With r2SCAN, we obtain for Ti₇Mn₈Ga (P4mm, tetragonal) a calculated band gap of 0.00 eV.
Calculations on Hf₆O₁₂(O₂) (P1̄, triclinic) with r2SCAN+rVV10 yield a calculated band gap of 2.75 eV.
Calculations on Na₄CdO₃ (Imm2, orthorhombic) with HSE06 yield a calculated band gap of 2.63 eV.
Calculations on CuZnIn (Imma, orthorhombic) with r2SCAN+rVV10 yield a calculated band gap of 0.00 eV.
Calculations on CsAlTe₂ (C2/c, monoclinic) with HSE06 yield a calculated band gap of 2.78 eV.
Calculations on Co₃WN₅ (P3m1, trigonal) (NM calculation) with r2SCAN yield a calculated band gap of 0.00 eV.
With HSEsol, we obtain for LiBaInP₂ (P2₁/c, monoclinic) a calculated band gap of 1.62 eV.
With vdW-DF-cx, we obtain for PdS₂O₇ (palladium(II) disulfate) (P6₃/m, hexagonal) a calculated band gap of 0.37 eV.
With r2SCAN, we obtain for alpha-beryllium dichloride a calculated band gap of 7.20 eV.
Calculations on BaCu₂O₃ (Fdd2, orthorhombic) with r2SCAN yield a calculated band gap of 0.56 eV.
Calculations on Al₅BiP₄ (Cm, monoclinic) with r2SCAN+rVV10 yield a calculated band gap of 0.00 eV.
With r2SCAN, we obtain for Cr₂AuC (P6₃/mmc, hexagonal) a calculated band gap of 0.00 eV.
Calculations on Zn₂GeSe₄ (I4̄, tetragonal) with HSE06 yield a calculated band gap of 2.04 eV.
Calculations on Co₂NbMoS₆ (P3m1, trigonal) with r2SCAN+rVV10 yield a calculated band gap of 0.00 eV.
With HSE06, we obtain for Bi₄OTe₃IF₃ (R3̄m, rhombohedral) a calculated band gap of 1.80 eV.
Calculations on MnPd₂Zn₃ (Pmmm, orthorhombic) with r2SCAN yield a calculated band gap of 0.00 eV.
Calculations on AlV₈N₉ (R3̄m, rhombohedral) with r2SCAN yield a calculated band gap of 0.00 eV.
With r2SCANh, we obtain for LiGaTe₂ (lithium gallium ditelluride) (Pna2₁, orthorhombic) a calculated band gap of 2.51 eV. Measurements on LiGaTe2 (chalcopyrite, I-42d) find a band gap of 2.31 eV.
Calculations on Fe₂PdS₄ (Imma, orthorhombic) with HSE06+D3 yield a calculated band gap of 0.00 eV.
With HSE06, we obtain for YMoB₄ (Pbam, orthorhombic) a calculated band gap of 0.52 eV. Experiment gives YMoB4 (Pbam) a band gap of 0.28 eV (resistivity vs temperature).
Calculations on HfW₄O₁₂ (P1̄, triclinic) with HSE06 yield a calculated band gap of 0.45 eV.
Calculations on YCoAl₄ (Pmma, orthorhombic) with r2SCAN yield a calculated band gap of 0.00 eV.
Calculations on CdGa2SnP4 (I-4) with r2SCAN yield a calculated band gap of 1.05 eV.
With HSE06 with spin-orbit coupling, we obtain for TlAuSe (Cmcm, orthorhombic) a calculated band gap of 0.80 eV.
Calculations on SrCu2O3 (Cmmm) with r2SCAN yield a calculated band gap of 1.02 eV.
With r2SCAN+U, we obtain for Co9Au6O20 (R-3m) a calculated band gap of 0.00 eV.
With r2SCAN, we obtain for BaHf₁₅O₃₁ (P1, triclinic) a calculated band gap of 3.91 eV.
With r2SCAN, we obtain for Zr₅O₃ (Imm2, orthorhombic) a calculated band gap of 0.00 eV.
With r2SCAN+rVV10, we obtain for BiPtAlSe₄ (I4/mcm, tetragonal) a calculated band gap of 0.38 eV.
Calculations on Cs₂CoN (I4/mcm, tetragonal) with r2SCAN yield a calculated band gap of 0.00 eV.
Calculations on HgZnF₄ (P2/c, monoclinic) with HSE06 yield a calculated band gap of 3.82 eV.
With HSE06, we obtain for Ca₂ZnO₃ (Cmc2₁, orthorhombic) a calculated band gap of 4.08 eV.